At the GGA-PBEsol level, CuCoZr$_{4}$ (I422) shows an atomic volume of 17.9 Å^3/atom.
According to GGA-PBEsol, Zn$_{2}$LiO$_{3}$ (C2/c) (-0.8% uniaxial strain along [010]) has an atomic volume of 9.1 Å^3/atom.
According to SevenNet-l3i5 (machine-learned potential), WGeSi (Cmmm) (+2.4% biaxial strain in the (001) plane) has an atomic volume of 15.0 Å^3/atom.
According to GGA-PBE, AlGaInP$_{3}$ (Imm2) has an atomic volume of 22.7 Å^3/atom.
According to MACE-MPA-0 (machine-learned potential), SmAuSn (P63mc) has an atomic volume of 24.9 Å^3/atom.
At the GGA-PBEsol level, FeCoPtNi (Pmmm) (-0.75% uniaxial strain along [010]) shows an atomic volume of 12.0 Å^3/atom.
According to SevenNet-0 (machine-learned potential), In$_{3}$Co$_{6}$LiSb$_{3}$ (P$\bar{6}$m2) has an atomic volume of 16.0 Å^3/atom.
At the LDA level, MoHf$_{3}$N$_{4}$ (Pmn2$_{1}$) (+2.4% uniaxial strain along [001]) shows an atomic volume of 11.1 Å^3/atom.